DFT results

r2SCAN+SOC gives CaAgZnSi<sub>2</sub> (No. 22) (ordered variant in I-4m2) a calculated bandgap energy of 0.0 eV.

DFT-HSE06 gives ZrMg<sub>2</sub>Ga (No. 139) (cell parameters taken from ZrIn<sub>2</sub>Ga) a calculated bandgap energy of 0.0 eV.

DFT-r2SCAN predicts that HfTe<sub>3</sub> (hafnium tritelluride) (No. 129) has a calculated bandgap energy of 0.0 eV.

DFT-PBEsol gives HfFePd6 (P4/mmm) (-2.4% biaxial strain in the (001) plane, other dimensions held) a calculated bandgap energy of 0.0 eV.

HSE12s predicts that Rh<sub>3</sub>Zn<sub>2</sub>Sb (No. 164) (-2.4% [11-20] uniaxial strain) has a calculated bandgap energy of 0.0 eV.

DFT-PBEsol gives CsIBr (No. 8) a calculated bandgap energy of 1.5 eV.

DFT-HSE06 gives Mn<sub>7</sub>CuO<sub>8</sub> (No. 123) (remark: not the ground state) a calculated bandgap energy of 0.0 eV.

DFT-PBEsol gives RbNa<sub>2</sub>Ag<sub>3</sub>P<sub>2</sub> (No. 166) a calculated bandgap energy of 0.5 eV.

DFT-HSE06 gives AgZnIn2 (R-3m) (+1.2% biaxial strain in the (0001) plane) a calculated bandgap energy of 0.0 eV.

r2SCAN+SOC predicts that Sc<sub>3</sub>Hf<sub>2</sub>TaIr<sub>6</sub> (No. 65) has a calculated bandgap energy of 0.0 eV.

DFT-HSE06 gives TlInF6 (R-3) (remark: doubtful: it relaxed to a cell whose proportions differ from the given one's by over 8%) a calculated bandgap energy of 4.6 eV.

evGW0@r2SCAN predicts that Al<sub>2</sub>TeSe (No. 186) has a calculated bandgap energy of 2.1 eV.

DFT-HSE06 gives MgYAu<sub>2</sub> (No. 123) a calculated bandgap energy of 0.0 eV.

DFT-HSE06 gives In3Al3P5Sb (P3m1) (-1.5% biaxial strain in the (10-10) plane) a calculated bandgap energy of 0.0 eV.

DFT-HSE06 gives Au<sub>8</sub>Ag (No. 139) (+0.5% [110] uniaxial strain) a calculated bandgap energy of 0.0 eV.

DFT-PBEsol gives Zr3Pd4Si4 (Immm) a calculated bandgap energy of 0.0 eV.

DFT-r2SCAN predicts that Ca<sub>2</sub>Au<sub>4</sub>GaGe<sub>3</sub> (No. 115) (cell parameters taken from Ba<sub>2</sub>Au<sub>4</sub>GaGe<sub>3</sub>) has a calculated bandgap energy of 0.0 eV.

DFT-PBEsol gives MnFe<sub>3</sub>C<sub>4</sub> (No. 25) a calculated bandgap energy of 0.0 eV.

DFT-PBEsol gives SrCaSc4O8 (Amm2) a calculated bandgap energy of 2.7 eV.

DFT-HSE06 predicts that KAg<sub>2</sub>TlSe<sub>2</sub> (No. 164) has a calculated bandgap energy of 0.9 eV.

DFT-PBEsol predicts that Hf<sub>5</sub>Ir<sub>4</sub>Pd (No. 123) has a calculated bandgap energy of 0.0 eV.

DFT-HSE06 predicts that Ru (ruthenium) has a calculated bandgap energy of 0.0 eV. In the lab, it shows a band gap of 0 eV (hexagonal, a metal, no gap).

DFT-HSE06 predicts that CdZr<sub>2</sub>Mo (No. 123) has a calculated bandgap energy of 0.0 eV.

rVV10 predicts that epsilon-dititanium nitride (No. 136) ((100)-plane biaxial strain: +2.4%) has a calculated bandgap energy of 0.0 eV.